DFT results

| Crystal | System | Method | Remark | Result |
|---|---|---|---|---|
| Si-terminated NiSi$_{2}$(111) with one Si atom in the surface plane replaced by Ti | titanium relaxes away from the ideal site | rev-vdW-DF2 | this method missed its lab check on pure metals | substitution energy (Ti taken from solid Ti, Si returned to solid Si) -0.19 eV; segregation energy (from the like site 4.6 Å deep, negative if this site is favored) 0.39 eV |
| otherwise hydrogen-saturated 2×1 silicon (001) surface | band of the C-H stretch of CH bonded to C and Si (2 modes per cell) at the reacting site after the step C2H2(g) → C2H2* (at the two atoms of one dimer (bare Si and bare Si)), cell area 2.4 nm² | PBEsol | not checked against measurements; the product may have lower forms; rough, from few k-points | infrared intensity (per cell, summed over both in-plane directions) 0.6 km/mol |